Ca5Rh9Si4 [No. 187] by r2SCAN meta-GGA => magnetic moment 0.0 μ_B/atom